| crystal | space group | method | result |
|---|---|---|---|
| W2Mo2S7Se | P3m1 | rVV10 | wavenumber of the lowest-lying optical phonon at the Brillouin zone centre (negative if imaginary) 16.70 cm⁻¹ |
| rhombohedral AsPS6Sr2 | R3 | HSE06+D3(BJ) | single-crystal elastic constant C13 10.36 GPa; single-crystal elastic constant C33 32.37 GPa; single-crystal elastic constant C44 2.55 GPa; Poisson's ratio (Voigt–Reuss–Hill average) 0.376 |
| orthorhombic CaLaPdZn2 | Imm2 | r²SCAN | longest La bond length in the first coordination shell 3.835 Å |
| cubic AlAuHf | F-43m | DFT-LDA | bulk modulus B 144 GPa |